Compound  System  Method  Remark  Result
6-atom Bi cluster on hydroxylated monoclinic HfO2(-111), with 2.3 terminal OH and 2.3 bridging OH per nm²  most stable cluster geometry obtained, surface reaction not included  HSE06+D3(BJ)//r²SCAN+rVV10  the same calculation in r2SCAN+rVV10 missed its lab check  island binding energy per atom with respect to well-separated adatoms (> 0 if bound) 1.46 eV; cohesive energy per atom of the adsorbed cluster, including its bonding to the surface, vs. free atoms (positive = bound) 2.35 eV; energy required to break up into separate 4- and 2-atom clusters on the surface 0.69 eV
cluster of 4 Zn atoms on a single layer of 1T-HfS2  most stable cluster geometry obtained, surface reaction not included  r²SCAN+rVV10  this method missed its lab check  island binding energy per atom with respect to well-separated adatoms (> 0 if bound) 0.59 eV; ΔE for detaching one adatom to infinite separation on the surface 0.73 eV; formation energy per atom relative to the bulk metal 0.91 eV; cohesive energy per atom of the adsorbed cluster, including its bonding to the surface, vs. free atoms (positive = bound) 0.77 eV; energy required to break up into separate 2- and 2-atom clusters on the surface 1.51 eV
Mg cluster with 6 atoms on Ir(111)  most stable cluster geometry obtained, surface reaction not included  r²SCAN+rVV10  this method missed its lab check  island binding energy per atom with respect to well-separated adatoms (> 0 if bound) -0.15 eV; ΔE for detaching one adatom to infinite separation on the surface -0.22 eV; formation energy per atom relative to the bulk metal -1.02 eV; cohesive energy per atom of the adsorbed cluster, including its bonding to the surface, vs. free atoms (positive = bound) 2.84 eV; energy required to break up into separate 4- and 2-atom clusters on the surface -0.20 eV; energy required to break up into separate 3- and 3-atom clusters on the surface -0.43 eV
a 5-atom Zn cluster on TiN(111), with a full layer of NH in the places of the next N  lowest form found, unreacted with the surface  RPBE  the same calculation in r2SCAN+rVV10 missed its lab check; an idealized termination  island binding energy per atom with respect to well-separated adatoms (> 0 if bound) 0.09 eV; ΔE for detaching one adatom to infinite separation on the surface -0.05 eV; formation energy per atom relative to the bulk metal 0.65 eV; cohesive energy per atom of the adsorbed cluster, including its bonding to the surface, vs. free atoms (positive = bound) 0.09 eV